First-principles data

Sn5Sb6 (space group P4/nmm, tetragonal) | r²SCAN | density: 6.72 g/cm³ | energy above competing phases: 34 meV/atom | cohesive energy: 2.85 eV/atom | states at Fermi level: 0.35 per eV per atom
TiSn5O12 (space group P-421m, tetragonal) | HSE | density: 6.55 g/cm³ | energy above competing phases: 14 meV/atom
Pb3MnTe4 (space group Pm-3m, cubic) | r²SCAN+rVV10 | density: 7.64 g/cm³ | energy above competing phases: 89 meV/atom | cohesive energy: 3.25 eV/atom
ZnSi2Te (space group R3m, rhombohedral) | r²SCAN+rVV10 | density: 4.36 g/cm³ | energy above competing phases: 195 meV/atom | cohesive energy: 3.53 eV/atom
Y2ScIrS6 (space group P21/c, monoclinic) | r²SCAN | density: 5.07 g/cm³ | energy above competing phases: 72 meV/atom | cohesive energy: 5.52 eV/atom
Sc3Os3Ge2B (space group P-6, hexagonal) | r²SCAN | density: 10.53 g/cm³ | energy above competing phases: 149 meV/atom | cohesive energy: 6.18 eV/atom | states at Fermi level: 0.30 per eV per atom
KZrBi (space group P4/nmm, tetragonal) | r²SCAN | density: 5.64 g/cm³ | energy above competing phases: 85 meV/atom | cohesive energy: 3.34 eV/atom | states at Fermi level: 0.60 per eV per atom
MgAl2SiN4 (space group I-42m, tetragonal) | r²SCAN | density: 3.21 g/cm³ | energy above competing phases: 43 meV/atom | cohesive energy: 5.55 eV/atom
ZnPd3O7 (space group R-3, rhombohedral) | r²SCAN | density: 6.42 g/cm³ | energy above competing phases: 37 meV/atom | cohesive energy: 3.73 eV/atom
Ge2As2Te5 (space group P-3m1, trigonal) | rev-vdW-DF2 | density: 6.25 g/cm³ | energy above competing phases: 7 meV/atom; vs expt.: density 6.3 g/cm³ (trigonal, X-ray density)
ScHfTe3 (space group Imm2, orthorhombic) | r²SCAN | density: 6.95 g/cm³ | energy above competing phases: 84 meV/atom | cohesive energy: 4.54 eV/atom | states at Fermi level: 0.43 per eV per atom
Hf3ZrN4 (space group P63/mmc) | r²SCAN | density: 12.08 g/cm³ | energy above competing phases: 30 meV/atom | cohesive energy: 7.41 eV/atom | states at Fermi level: 0.21 per eV per atom
InBi3 (space group Im-3m) | r²SCAN+rVV10 | density: 9.61 g/cm³ | energy above competing phases: 63 meV/atom | cohesive energy: 2.53 eV/atom | states at Fermi level: 0.57 per eV per atom
AlMoO4 (space group Cmmm, orthorhombic) | r²SCAN+U | density: 5.17 g/cm³
Sr5Al2Sb6 (space group Pbam, orthorhombic) | r²SCAN+rVV10 | density: 4.80 g/cm³ | energy above competing phases: -9 meV/atom | cohesive energy: 3.61 eV/atom; vs expt.: Sr5Al2Sb6 (orthorhombic, Pnma): density 4.83 g/cm³ (X-ray density)
Ca5Mg4V6O24 (space group I4122, tetragonal) | r²SCAN+U | density: 3.43 g/cm³ | energy above competing phases: -36 meV/atom
Li6BP(PO4)2 (space group Imm2, orthorhombic) | r²SCAN+rVV10 | density: 2.35 g/cm³ | energy above competing phases: 99 meV/atom | cohesive energy: 5.02 eV/atom
PdSnS4 (space group R-3m, rhombohedral) | r²SCAN+rVV10 | density: 4.66 g/cm³ | energy above competing phases: 61 meV/atom | cohesive energy: 3.74 eV/atom
ScTi4N5 (space group I4/mmm) | r²SCAN | density: 5.18 g/cm³ | energy above competing phases: 20 meV/atom | cohesive energy: 6.64 eV/atom | states at Fermi level: 0.38 per eV per atom
NaBiS2 (space group C2/c, monoclinic) | r²SCAN | density: 5.09 g/cm³ | energy above competing phases: 18 meV/atom | cohesive energy: 3.18 eV/atom
Ca2PtZn2P3 (space group P63/mmc, hexagonal) | r²SCAN | density: 5.33 g/cm³ | energy above competing phases: 22 meV/atom | cohesive energy: 3.86 eV/atom | states at Fermi level: 0.17 per eV per atom
K2IrC2 (space group P-3m1, trigonal) | r²SCAN | density: 4.01 g/cm³ | cohesive energy: 4.65 eV/atom | states at Fermi level: 0.192 per eV per atom
Li3Pd2H7 (space group I4/mmm, tetragonal) | r²SCAN | density: 4.02 g/cm³ | energy above competing phases: 41 meV/atom | cohesive energy: 2.74 eV/atom | states at Fermi level: 0.10 per eV per atom
LiSr6CoTa4O18 (space group P-3, trigonal) | r²SCAN+rVV10 | density: 7.18 g/cm³ | energy above competing phases: -3 meV/atom | cohesive energy: 6.59 eV/atom
Cu3GeTa2NbO11 (space group C2/c, monoclinic) | r²SCAN+U | density: 7.40 g/cm³ | energy above competing phases: 22 meV/atom
GeSiS3 (space group P21/c) | r²SCAN+rVV10 | density: 2.83 g/cm³ | energy above competing phases: 26 meV/atom | cohesive energy: 4.15 eV/atom
Ba2Sn17 (space group Fd-3m, cubic) | r²SCAN | density: 5.15 g/cm³ | energy above competing phases: 76 meV/atom | cohesive energy: 3.28 eV/atom | states at Fermi level: 0.61 per eV per atom
BAsSe3 (space group C2/m) | r²SCAN+rVV10 | density: 4.83 g/cm³ | energy above competing phases: 117 meV/atom | cohesive energy: 3.54 eV/atom
hexagonal perovskite RbMgH3 (space group P63/mmc) | r²SCAN | density: 2.62 g/cm³ | energy above competing phases: -13 meV/atom | cohesive energy: 2.23 eV/atom
CsPbH3 (space group R3m, rhombohedral) | r²SCAN | density: 4.89 g/cm³ | energy above competing phases: 93 meV/atom | cohesive energy: 2.17 eV/atom
Cd3InAsS3 (space group P3m1, trigonal) | r²SCAN+rVV10 | density: 5.00 g/cm³ | energy above competing phases: 16 meV/atom | cohesive energy: 3.03 eV/atom
AgAlGeSe4 (space group I-4, tetragonal) | r²SCAN+rVV10 | density: 5.00 g/cm³ | energy above competing phases: -8 meV/atom | cohesive energy: 3.66 eV/atom